1. Y2PTe (P63/mmc), (11-20) surface, 4.1 Å film: LDA average DOS within approximately ±0.2 eV of the Fermi level 0.570 states/eV per atom
2. TaNb2Si2Ge4 (P1): PBEsol volume 15.3 Å³/atom
3. α-AlC2Ti3, Fe at the Al position, 1 of 8 replaced: HSE06 average DOS within approximately ±0.4 eV of the Fermi level 0.263 states/eV per atom, electron spin polarization in an energy window around EF 5.88 %, cell spin magnetic moment 1.401 μ_B, maximum site-projected spin moment 3.062 μ_B
4. SrRuP2O8 (C2/m), N substituting for O (site 1 of 3), 12.5% N: CAM-B3LYP (remark: doubtful) theoretical largest spacing between adjacent energy levels near the Fermi level 5.285 eV